Calculated properties

cubic perovskite SrTiO₃, Co on the Sr site (CoSr) by r²SCAN with HSE06 band edges (remark: not converged with the cell's size; less sure for a partly filled d or f shell; the host's gap is unsure; this method missed its lab check) -> transition level above valence band (+3/+2) 0.31 eV, transition level below conduction band (+3/+2) 3.02 eV
rhombohedral BaTiO₃ (space group R3m, rhombohedral), Co interstitial (Coᵢ) by r²SCAN with HSE06 band edges (remark: a lower state may be missing; less sure for a partly filled d or f shell; the host's gap is unsure) -> transition level above valence band (+4/+3) 0.78 eV, transition level below conduction band (+4/+3) 3.18 eV, transition level above valence band (+3/+2) 1.88 eV, transition level below conduction band (+3/+2) 2.08 eV, transition level above valence band (+2/+1) 2.89 eV, transition level below conduction band (+2/+1) 1.07 eV
O interstitial defect in amorphous InGaZnO₄, at a site where it rests at charge 0 as a peroxide ion, with O bonded to Ga at 2.00 Å, Zn at 2.28 Å, and O bonded to Ga at 1.93 Å, Zn at 2.14 Å, In at 2.43 Å by r2SCAN (remark: a learned potential made the glass; not checked against measurements, and a related check on crystals missed; one site in one model) -> transition level above valence band (0/-2) 0.36 eV
Ti_i (intralayer) in free-standing monolayer 2H-WSe₂ by HSE06 (remark: the same atoms are lower as another defect; a charge is only barely stable; such values missed their lab check) -> transition level above valence band (+1/0) 0.14 eV, transition level below conduction band (+1/0) 1.93 eV, transition level relative to the vacuum level (+1/0) -5.33 eV
ordered In₀.₇₅Al₀.₂₅As (space group P-43m, cubic), Pt interstitial (Ptᵢ), ordered alloy by r²SCAN+rVV10 with HSE06 band edges (remark: a lower state may be missing; spin-orbit coupling matters here, and is left out; less sure for a partly filled d or f shell) -> transition level above valence band (+1/0) 0.30 eV, transition level below conduction band (+1/0) 0.73 eV
Si, B at a substitutional site neighboring Pt at a substitutional site (BSi–PtSi), most favourable atomic arrangement for each defect charge by r2SCAN -> transition level above valence band (+1/0) 0.17 eV, pressure coefficient of the transition level's height above the valence band (+1/0) -8 meV/GPa, pressure coefficient of the transition level's depth below the conduction band (+1/0) -10 meV/GPa
sphalerite (ZnS), Sn on the Zn site (SnZn) by r²SCAN with HSE06 band edges (remark: the host's gap may be too narrow) -> transition level above valence band (+2/+1) 1.49 eV, transition level below conduction band (+2/+1) 1.89 eV, transition level above valence band (+1/0) 1.85 eV, transition level below conduction band (+1/0) 1.52 eV
ferroelectric LiNbO₃, Mn on the Li site (MnLi) by HSE06 (remark: a less sure level; less sure for a partly filled d or f shell; an unsure finite-size correction; a charge may not be stable; the carriers may be the host's own; the host's gap is unsure; this method missed its lab check) -> transition level above valence band (+6/+5) 0.39 eV, transition level below conduction band (+6/+5) 4.74 eV
rutile SnO₂ (space group P4₂/mnm, tetragonal), N on the O site (NO), total spin moment of 0 μB in the +5 charge state and 1 μB in the +4 charge state by DD-r²SCAN (remark: it has rearranged away from the named sites; the same atoms are lower as another defect; an unsure charge correction) -> transition level above valence band (+5/+4) 0.66 eV, transition level below conduction band (+5/+4) 3.33 eV
diamond-cubic Ge (space group Fd-3m), P on Ge's site next to P on Ge's site, net spin 1 μB at charge +1 and 0 μB at charge 0 by HISS (remark: the pair isn't bound at some charges; this method missed its lab check) -> transition level above valence band (+1/0) 0.49 eV, transition level below conduction band (+1/0) 0.57 eV
GaN, Mn on the Ga site neighboring the N self-interstitial (Mn_Ga–Nᵢ), most favourable atomic arrangement for each defect charge by r2SCAN (remark: not checked against measurements) -> transition level above valence band (0/-1) 2.08 eV, pressure coefficient of the transition level's height above the valence band (0/-1) 0 meV/GPa, pressure coefficient of the transition level's depth below the conduction band (0/-1) 35 meV/GPa
rutile (TiO₂), Mo on the Ti site (MoTi), spin-polarized, total moment 2 μB at charge state 0 and 3 μB at charge state -1, not the lowest-energy structure but a metastable one at charge state 0 by HSE06 (remark: depends on the cell's size) -> transition level above valence band (0/-1) 2.77 eV, transition level below conduction band (0/-1) 0.64 eV
ordered Hf₀.₅Zr₀.₅O₂ (space group Pc, monoclinic), Al on the Zr site neighboring a H interstitial (Al_Zr–Hᵢ), total spin moment of 1 μB in the +1 charge state and 0 μB in the 0 charge state by HISS (remark: the same atoms are lower as another defect; the host itself traps this carrier about as well; this method missed its lab check) -> transition level above valence band (+1/0) 1.02 eV, transition level below conduction band (+1/0) 5.48 eV
Si2CN4 (space group Aea2, no. 41), Er replacing C by r²SCAN with HSE06 band edges (remark: the host's gap may be too narrow; the carriers may be the host's own; this method missed its lab check; 4f levels left out) -> transition level above valence band (0/-1) 2.83 eV, transition level below conduction band (0/-1) 2.94 eV
alpha-Al₂O₃, Hf on the Al site neighboring a H interstitial (Hf_Al–Hᵢ), spin-polarized, total moment 1 μB at charge state -1 and 0 μB at charge state -2, not the lowest-energy structure but a metastable one at charge state -1 by HISS (remark: this method missed its lab check) -> transition level above valence band (-1/-2) 7.65 eV, transition level below conduction band (-1/-2) 1.80 eV
sinoite (Si₂N₂O), Ge on the Si site (GeSi), total spin moment of 1 μB in the -1 charge state and 0 μB in the -2 charge state by HISS (remark: one charge is never the lowest (negative U); it has rearranged away from the named sites; the same atoms are lower as another defect; this method missed its lab check) -> transition level above valence band (-1/-2) 5.56 eV, transition level below conduction band (-1/-2) 1.87 eV
Bi₃SbTe₆ (space group R-3m, rhombohedral), Sn on the Te site (SnTe), chemically ordered alloy, 6c position with a first shell of 3 Bi at a mean radius of 3.07 Å by HSE06 (remark: a charge may not be stable; spin-orbit coupling matters here, and is left out; this method missed its lab check) -> transition level above valence band (+4/0) 0.25 eV, transition level below conduction band (+4/0) 0.47 eV
m-HfO₂, H interstitial neighboring the O self-interstitial (Hᵢ–Oᵢ), spin-polarized, total moment 1 μB at charge state -2 and 0 μB at charge state -3, not the lowest-energy structure but a metastable one at charge state -2 by HISS (remark: one charge is never the lowest (negative U); the pair isn't bound at some charges; this method missed its lab check) -> transition level above valence band (-2/-3) 3.41 eV, transition level below conduction band (-2/-3) 3.17 eV
wurtzite AlN (space group P63mc), Si on Al's site next to a vacancy of N, net spin 0 μB at charge +2 and 1 μB at charge +1 by DD-r²SCAN (remark: the pair isn't bound at some charges) -> transition level above valence band (+2/+1) 3.63 eV, transition level below conduction band (+2/+1) 3.02 eV
alpha-BeO, Li on the Be site neighboring a vacant O site (LiBe–VO), most favourable atomic arrangement for each defect charge by DD-r²SCAN (remark: not checked against measurements) -> transition level above valence band (0/-1) 6.25 eV, pressure coefficient of the transition level's height above the valence band (0/-1) -11 meV/GPa, pressure coefficient of the transition level's depth below the conduction band (0/-1) 61 meV/GPa
CuAu-ordered Ga₀.₅Al₀.₅As, Re on the Ga site (ReGa), ordered alloy by HSE06 (remark: spin-orbit coupling matters here, and is left out; less sure for a partly filled d or f shell; a charge may not be stable) -> transition level above valence band (+2/+1) 0.04 eV, transition level below conduction band (+2/+1) 1.81 eV, transition level above valence band (0/-1) 1.76 eV, transition level below conduction band (0/-1) 0.09 eV
2N_S (adjacent sites, opposite S planes) in freestanding 1L 2H-MoS₂ by HSE06 (remark: such values missed their lab check) -> transition level above valence band (+1/0) -0.25 eV, transition level below conduction band (+1/0) 2.47 eV, transition level relative to the vacuum level (+1/0) -6.62 eV
interstitial Rh in amorphous GeSe₂, cell average, taking the minimum-energy configuration from each cell by r2SCAN (remark: not checked against measurements; a learned potential made the glass; the guest binds to a flaw of the glass in some cells; an electronic state is unsure) -> transition level above valence band (+1/0) 0.58 eV, transition level above valence band (0/-1) 0.73 eV
4H-SiC (space group P63mc), B on C's site next to Mg on Si's site, on the quasi-cubic site of C and the quasi-cubic site of Si, net spin 1 μB at charge -2 and 0 μB at charge -3 by r2SCAN (remark: the pair isn't bound at some charges; one charge would lose its carrier to a band; this method missed its lab check) -> transition level above valence band (-2/-3) 2.68 eV, transition level below conduction band (-2/-3) -0.07 eV